Computed values

With r2SCAN+U, we obtain for GdNpO₄ (space group P4/mmm, No. 123) an electron occupation of the 5d subshell per gadolinium atom of 1.1, a centroid of the occupied Gd 5d PDOS (E_VBM = 0) of -3.40 eV, an electron occupation of the 4f subshell per gadolinium atom of 7.1, a centroid of the occupied Gd 4f PDOS (E_VBM = 0) of -2.62 eV, an electron occupation of the 6d subshell per neptunium atom of 1.4 and a centroid of the occupied Np 6d PDOS (E_VBM = 0) of -4.00 eV. Calculations on K₃GeO₃(NH₂) (space group P1̄, No. 2) with r²SCAN yield an electron occupation of the 3p subshell per potassium atom of 6.0, a centroid of the occupied K 3p PDOS (E_VBM = 0) of -12.10 eV, an electron occupation of the 4s subshell per germanium atom of 0.6, a centroid of the occupied Ge 4s PDOS (E_VBM = 0) of -6.20 eV, an electron occupation of the 4p subshell per germanium atom of 1.1 and a centroid of the occupied Ge 4p PDOS (E_VBM = 0) of -2.90 eV. With r²SCAN, we obtain for Ta3SiC2 (space group P63/mmc) an electron occupation of the 5d subshell per tantalum atom of 3.9, a centre of gravity of the occupied Ta 5d states with respect to the Fermi energy of -4.40 eV, an electron occupation of the 3p subshell per silicon atom of 2.8, a centre of gravity of the occupied Si 3p states with respect to the Fermi energy of -4.08 eV, an electron occupation of the 2p subshell per carbon atom of 3.3 and a centre of gravity of the occupied C 2p states with respect to the Fermi energy of -5.28 eV. With r2SCAN+rVV10, we obtain for Cs2LiInAs2 (space group Ibam) an electron occupation of the 5p subshell per cesium atom of 5.9, a centroid of the occupied Cs 5p PDOS (E_VBM = 0) of -9.54 eV, an electron occupation of the 5s subshell per indium atom of 1.0, a centroid of the occupied In 5s PDOS (E_VBM = 0) of -5.55 eV, an electron occupation of the 5p subshell per indium atom of 1.8 and an electron occupation of the 4s subshell per arsenic atom of 1.7. With r2SCAN+rVV10, we obtain for C8H12O2 (space group P-1) an electron occupation of the 2p subshell per carbon atom of 2.9, a centroid of the occupied C 2p PDOS (E_VBM = 0) of -3.28 eV, an electron occupation of the 1s subshell per hydrogen atom of 0.7, a centroid of the occupied H 1s PDOS (E_VBM = 0) of -4.11 eV, an electron occupation of the 2p subshell per oxygen atom of 4.7 and a centroid of the occupied O 2p PDOS (E_VBM = 0) of -3.34 eV. Calculations on CsK2InAs2 (space group Ibam) with r2SCAN+rVV10 yield an electron occupation of the 5p subshell per cesium atom of 5.9, a centroid of the occupied Cs 5p PDOS (E_VBM = 0) of -9.64 eV, an electron occupation of the 3p subshell per potassium atom of 6.0, a centroid of the occupied K 3p PDOS (E_VBM = 0) of -14.67 eV, an electron occupation of the 5s subshell per indium atom of 1.1 and a centroid of the occupied In 5s PDOS (E_VBM = 0) of -5.23 eV. Calculations on Cr3Si-type V₃Pt with r²SCAN yield an electron occupation of the 3d subshell per vanadium atom of 3.9, a centre of gravity of the occupied V 3d states with respect to the Fermi energy of -1.84 eV, an electron occupation of the 5d subshell per platinum atom of 8.7 and a centre of gravity of the occupied Pt 5d states with respect to the Fermi energy of -4.84 eV. Calculations on wurtzite lanthanum nitride (space group P6₃mc, No. 186) with r²SCAN yield an electron occupation of the 5d subshell per lanthanum atom of 1.7, a centroid of the occupied La 5d PDOS (E_VBM = 0) of -2.15 eV, an electron occupation of the 4f subshell per lanthanum atom of 0.2, a centroid of the occupied La 4f PDOS (E_VBM = 0) of -1.55 eV, an electron occupation of the 2p subshell per nitrogen atom of 3.9 and a centroid of the occupied N 2p PDOS (E_VBM = 0) of -1.54 eV. With r2SCAN+rVV10, we obtain for Ba₂YMgTe₅ (space group Cmc2₁, No. 36) an electron occupation of the 5p subshell per barium atom of 6.0, a centre of gravity of the occupied Ba 5p states with respect to the Fermi energy of -12.64 eV, an electron occupation of the 4d subshell per yttrium atom of 1.9, an electron occupation of the 5s subshell per tellurium atom of 1.8, a centre of gravity of the occupied Te 5s states with respect to the Fermi energy of -9.88 eV and an electron occupation of the 5p subshell per tellurium atom of 5.0. With r²SCAN, we obtain for La₂Fe₃Ge₅ (space group C2/m, No. 12) an electron occupation of the 4s subshell per germanium atom of 1.4, a centre of gravity of the occupied Ge 4s states with respect to the Fermi energy of -8.82 eV, an electron occupation of the 4p subshell per germanium atom of 2.9 and a centre of gravity of the occupied Ge 4p states with respect to the Fermi energy of -3.29 eV. With r²SCAN, we obtain for Ta2Ni3Ge (space group P63/mmc) an electron occupation of the 5d subshell per tantalum atom of 4.1, a centre of gravity of the occupied Ta 5d states with respect to the Fermi energy of -2.56 eV, an electron occupation of the 3d subshell per nickel atom of 8.8, a centre of gravity of the occupied Ni 3d states with respect to the Fermi energy of -2.51 eV, an electron occupation of the 4s subshell per germanium atom of 1.3 and a centre of gravity of the occupied Ge 4s states with respect to the Fermi energy of -10.21 eV. With r²SCAN, we obtain for CeNiSn₃ (space group Cmmm, No. 65) an electron occupation of the 5s subshell per tin atom of 1.4, a centre of gravity of the occupied Sn 5s states with respect to the Fermi energy of -7.69 eV, an electron occupation of the 5p subshell per tin atom of 2.7 and a centre of gravity of the occupied Sn 5p states with respect to the Fermi energy of -2.99 eV.